Computed values

1. the reaction NH3* → NH2* + H* on Mo(110) precovered with 7.1 F per nm², 1.12 nm² cell: harmonic transition-state theory on RPBE//rev-vdW-DF2 (remark: the barrier may be too high, as the path starts above the reactants' lowest state; the layer rearranges into a higher form than its reference, and a lower one may exist) log₁₀ of the forward rate constant k_f (s⁻¹) at 200 °C 2.1, log₁₀ of the forward rate constant k_f (s⁻¹) at 300 °C 4.0, log₁₀ of the forward rate constant k_f (s⁻¹) at 400 °C 5.3, log10 of the reverse reaction rate per site in s⁻¹ at unit coverages and 300 °C 2.2
2. aqueous etch step in which water breaks the Si-O bond of SiF3-OGe(OH)3 (cluster model for SiGe oxide), 3 further explicit waters, in pure water, associative path: ωB97M-V/SMD//B3LYP-D4 (remark: this method missed its lab check) relative Gibbs energy of the pre-reactive complex (25 °C, separated reactants as zero) 8.8 kJ/mol, free energy of the Si–O bond-forming transition state TS1 relative to the isolated reactants at 25 °C 20.5 kJ/mol, free energy of intermediate 1 (adduct) at 25 °C with respect to the separated reactants 10.0 kJ/mol, ΔG of TS2 vs. separated reactants (H transfer, 25 °C) 18.2 kJ/mol, ΔG of the second intermediate vs. separated reactants (adduct, 25 °C) 3.7 kJ/mol, TS3 free energy referenced to the free reactants (H transfer, 25 °C) 19.1 kJ/mol
3. aqueous [Ni(C10H8N2)(H2O)4]²⁺, octahedral, triplet, ligand bound by 2 ring N; ligand, in any protonation state: 2,2′-bipyridine: B3LYP-D4/C-PCM with 12 explicit outer waters average Ni–N bond distance to the ligand ring 2.062 Å, average Ni–OH₂ bond length 2.124 Å, number of hydrogen bonds donated to outer-sphere water molecules 7, number of H-bonds accepted from outer-shell waters 3
4. adlayer of iPr-dad on Al/Co-terminated CoAl(110), 1.6 nm² cell, iPr-dad: 1,4-diisopropyl-1,4-diazabutadiene: RPBE//rev-vdW-DF2 (remark: not checked against measurements) average adsorption energy per adsorbate at a coverage of 0.6 nm⁻² (negative if bound) -0.78 eV, average adsorption energy per adsorbate at a coverage of 1.3 nm⁻² (negative if bound) -0.74 eV, average adsorption energy per adsorbate at a coverage of 1.9 nm⁻² (negative if bound) 0.06 eV
5. H⁺ fragment ion production via e⁻ + CH3CHF → CH3CF + H⁺ + 2e⁻ in the gas phase, parent molecule: 1-fluoroethyl radical: PBE0-D3(BJ)//ωB97X-D3(BJ) (remark: not checked against measurements) thermochemical threshold at 0 K 17.55 eV
6. wurtzite-structure AlN containing 8.33 at.% magnesium and 8.33 at.% titanium relative to total cations, (0001) film at -1% biaxial strain, one quasi-random Al40Mg4Ti4N48 cell: r2SCAN meta-GGA (remark: not checked against measurements) ε_11^S (static, ⊥ c) 8.42, static dielectric constant along c at fixed strain 10.62
7. W [Im-3m], randomly placed interstitial O atoms, 6.0 per 100 lattice sites: GGA-PBEsol mass density 19.1 g/cc, relative volume difference from the pristine crystal with the same number of sites (uncertain by 0.5 percentage points or more) 3.5 %
8. reaction AlH2(acac)* → AlH(acac)* + H* on Ru(0001), acac: acetylacetonate: optB88-vdW//rev-vdW-DF2 (remark: the same calculation in rev-vdW-DF2 missed its lab check) forward activation barrier from the adsorbed reactant 0.08 eV, E_TS relative to the gas-phase reactant -3.26 eV
9. aqueous cleavage of the Si-Si bond of SiH(OH)-SiH2 in the ring SiH(OH)(SiH2)4 (a cluster model of amorphous silicon) by HF2⁻, 3 further explicit waters, etchant at 1 mol/L, associative path: ωB97M-V/C-PCM//B3LYP-D4 (remark: this method missed its lab check) relative Gibbs energy of the pre-reactive complex (25 °C, separated reactants as zero) 25.2 kJ/mol, free energy of the Si–F bond-forming transition state TS1 relative to the isolated reactants at 25 °C 44.7 kJ/mol, free energy of intermediate 1 (adduct) at 25 °C with respect to the separated reactants 24.5 kJ/mol, relative Gibbs energy of TS2 (Si-Si cleavage, 25 °C, separated reactants = 0) 47.4 kJ/mol, relative free energy of the bond-cleaved second intermediate bearing a new group on its center (25 °C, sum of isolated reactants set to zero) 27.4 kJ/mol, ΔG‡ of TS3 (step with 2 H transfers) with respect to the separated reactants at 25 °C 41.5 kJ/mol
10. electron-attachment-induced fragmentation of vapor-phase MgClBr into MgCl⁻ and neutral Br: ωB97M-V//ωB97X-D3(BJ) (remark: not checked against measurements) thermochemical threshold at 0 K 2.48 eV
11. aqueous Si-N scission with the HF/H3O⁺ pair as the etchant (Si(NH2)3-N(CH3)SiH3 cluster for SiCN), 3 further explicit waters, etchant at 1 mol/L, its parts already together, associative path: ωB97M-V/C-PCM//B3LYP-D4 (remark: this method missed its lab check; in ωB97M-V/SMD it lies below a neighboring minimum, so is no barrier from that side) G(TS4) − G(separated reactants) for H transfer at 25 °C -122.2 kJ/mol
12. gas-phase electron-impact dissociative ionization e + MoHF3 → MoHF2⁺ + F + 2e: r2SCAN-D4//ωB97X-D3(BJ) (remark: not checked against measurements) thermochemical threshold at 0 K 14.25 eV
13. reaction Rh(acac)(cod)(g) + 53/2 N2O(g) → Rh(s) + 13 CO2(g) + 7 H2(g) + 53/2 N2(g) + 5/2 H2O(g), acac: acetylacetonate, cod: 1,5-cyclooctadiene: optB88-vdW//rev-vdW-DF2 (remark: this method missed its lab check, putting depositions too far uphill) reaction energy (electronic) -61.80 eV, Δ_rG at 200 °C, p_i = 1 bar for every gas -79.05 eV, Δ_rG at 300 °C, p_i = 1 bar for every gas -82.11 eV, Δ_rG at 400 °C, p_i = 1 bar for every gas -85.24 eV
14. freestanding Hf0.5Zr0.5O2 membrane with (100) faces and 4 cation layers, derived from the tetragonal P42/nmc polymorph, indexed on a 3.6 × 3.6 × 5.2 Å cell, Hf and Zr in alternate planes, bare: r2SCAN+rVV10 (remark: not checked against measurements; the film left that phase as it relaxed, and what it became depends on the search) half the slab's total excess 2D stress along the 5.18 Å lattice vector (tensile positive) -3.81 N/m, excess stress per surface transverse to the 5.18 Å cell edge (positive values tensile) 7.19 N/m, per-face excess shear stress magnitude along the 5.18 Å cell vector 0.03 N/m
15. single Ir adatom at an W-substituted A-type step of Ir(111), with every second edge atom replaced by W: transition-state theory on r2SCAN+rVV10 (remark: this method missed its lab check on barriers; the added element's arrangement is assumed) hop-over (roll-over) step-descent rate per path at 25 °C 360000 s⁻¹, hop-over (roll-over) step-descent rate per path at 100 °C 8.4e+06 s⁻¹, hop-over (roll-over) step-descent rate per path at 250 °C 3e+08 s⁻¹, hop-over (roll-over) step-descent rate per path at 400 °C 2.2e+09 s⁻¹
16. Mo(110) (bare) against a-Si3N4 terminated by NH2 at 4.3 per nm² and NH at 4.3 per nm², initial uptake of Mo(CO)6 after the inhibitor C6H6 (100 Pa; a layer with a one-molecule gap in each cell wherever it stays), precursor at 10 Pa: transition-state theory on r2SCAN+rVV10 (no better than guessing on published processes) (remark: this method missed its lab check on sticking probabilities; first steps on ideal surfaces, not a film's selectivity; one patch of a glass that a learned potential made; the slab has a lower form; this approach missed its lab check on selectivity; uptake on Mo(110) may be too high) log10 of the uptake rate ratio of Mo(110) to Si3N4 at 150 °C 11.8, log10 of the uptake rate ratio of Mo(110) to Si3N4 at 250 °C 10.3, log10 of the uptake rate ratio of Mo(110) to Si3N4 at 350 °C 9.3